Calculated properties

With r2SCAN+rVV10, we obtain for C3H3BrN2O3 (space group P21/m) (at 4 GPa) a cell volume per atom of 9.7 Å^3/atom.
Calculations on trigonal Hf₄TiSSe₉ (space group No. 156) with HSE06+D3(BJ) yield a cell volume per atom of 22.8 Å^3/atom.